compound	system	method	remark	result
free-standing ZrO2 slab (parent phase: polar orthorhombic Pca21, orientation: (011), cation layers: 4)	polar c axis, OH⁻ groups added to the positive face and H⁺ ions to the negative face, 1 of each per 38 Å² surface cell	r2SCAN+rVV10	not checked against measurements	avg. bond length (cation layer no. 1 from the +P surface) 2.092 Å; avg. bond length (cation layer no. 2 from the +P surface) 2.140 Å; avg. bond length (cation layer no. 3 from the +P surface) 2.151 Å; avg. bond length (cation layer no. 4 from the +P surface) 2.090 Å
substrate-free Hf0.5Zr0.5O2 film 5 cation layers thick, cut parallel to the (-111) plane of the monoclinic P21/c crystal	alternating Hf/Zr layers, coverage of 1 HF per 44 Å² surface cell on each side	r2SCAN+rVV10	not checked against measurements; sensitive to the arrangement of H	mean cation–anion bond length in cation layer 1 (numbered from the higher-vacuum-level side) 2.129 Å; mean cation–anion bond length in cation layer 2 (numbered from the higher-vacuum-level side) 2.136 Å; mean cation–anion bond length in cation layer 3 (numbered from the higher-vacuum-level side) 2.134 Å; mean cation–anion bond length in cation layer 4 (numbered from the higher-vacuum-level side) 2.136 Å; mean cation–anion bond length in cation layer 5 (numbered from the higher-vacuum-level side) 2.131 Å
substrate-free HfO2 film 5 cation layers thick, cut parallel to the (-111) plane of the monoclinic P21/c crystal	both surfaces substituted, each with 1 × (3 O → 2 N) per 44 Å²	r2SCAN+rVV10	not checked against measurements	average bond distance in metal layer 1 counting inward from the surface (mean of top and bottom) 2.123 Å; average bond distance in metal layer 2 counting inward from the surface (mean of top and bottom) 2.127 Å; average bond distance in metal layer 3 counting inward from the surface (mean of top and bottom) 2.124 Å